First-principles data

| formula | case | functional | remark | result |
|---|---|---|---|---|
| pristine molybdenum (110) substrate | surface Mo atom (bonded to 10 Mo, and to O of the adsorbate; 0.1 Å above the adsorbate-free surface's top heavy atom; one of 3 alike) beside reacted RuO4 (split into ORu (on Mo) and 3 × O (on Mo)), surface concentration Γ = 0.89 nm⁻² | RPBE ΔSCF on r²SCAN+rVV10 geometries | its lab check passed, but had no case like this; other products may be lower | core-level Mo 3d5/2 binding energy (from the Fermi level, calibrated to one measured line) 227.98 eV; core-level Mo 3d5/2 binding-energy shift (relative to the substrate's own line) 0.08 eV |
| 0.25 ML O(fcc)/Ir(111)-(2×2) | Mo atom (bonded to 6 F, and to O of the surface) of intact adsorbed MoF6, surface concentration Γ = 0.98 nm⁻² | r²SCAN ΔSCF on r²SCAN+rVV10 geometries | its lab check passed, but had no case like this; partly dissociated, with a bond stretched by over 18%; its calibration, in a metal, may not carry over; a bond of the surface opens; less sure for a transition metal in a compound | core-level Mo 3d5/2 binding energy (from the Fermi level, calibrated to one measured line) 231.76 eV |